DFT results

monoclinic HfZrCl$_{8}$ in P2 / MACE-MPA-0+D3(BJ) (machine-learned potential) / formation energy: -2.04 eV/atom
monoclinic In$_{4}$Te$_{5}$S in Cm / GGA-PBEsol / formation energy: -0.29 eV/atom
hexagonal lithium zinc antimonide / PBE+D3 (remark: doubtful: it includes the strain energy of another functional's geometry) / formation energy: -0.40 eV/atom
tetragonal TaAl in P4/mmm / PET-OMAD-S (machine-learned potential) / formation energy: -0.23 eV/atom [measured: TaAl (phase not stated): formation enthalpy -19.2 kcal/mol (298 K)]
tetragonal K$_{2}$ClF in P4/mmm / DFT-LDA / formation energy: -2.40 eV/atom
TiGe in F-43m / GGA-PBEsol / formation energy: 0.48 eV/atom
orthorhombic WTa$_{3}$N$_{2}$ in Imm2 / LAK / formation energy: -0.70 eV/atom
trigonal Ta$_{3}$Nb$_{5}$P$_{8}$ in P3m1 / PET-OMat-S (machine-learned potential) / formation energy: -0.96 eV/atom
orthorhombic Cr$_{4}$OS$_{3}$Cl$_{4}$ in Pmm2 / GGA-PBE (remark: doubtful: it includes the strain energy of another functional's geometry) / formation energy: -1.11 eV/atom
Ti6C5N in P-3m1 / SevenNet-0 (machine-learned potential) / formation energy: -1.08 eV/atom
hexagonal NbSTe in P6$_{3}$mc / SCAN (remark: doubtful: it includes the strain energy of another functional's geometry) / formation energy: -0.83 eV/atom
rhombohedral Sn$_{2}$SeS$_{3}$ in R$\bar{3}$m / r2SCAN+rVV10 (remark: doubtful: it includes the strain energy of another functional's geometry) / formation energy: -0.54 eV/atom
tetragonal Mn$_{3}$Co$_{2}$Ni in P4/mmm / GGA-PBE / formation energy: -0.04 eV/atom
LiNd2Co2 in P4/mbm / GGA-PBE / formation energy: 0.04 eV/atom
trigonal HgZnAsI in P3m1 / r2SCAN+D3(BJ) (remark: doubtful: it includes the strain energy of another functional's geometry) / formation energy: -0.32 eV/atom
tetragonal lead indium niobate in P4/mmm / GGA-PBEsol (remark: doubtful: it includes the strain energy of another functional's geometry) / formation energy: -1.76 eV/atom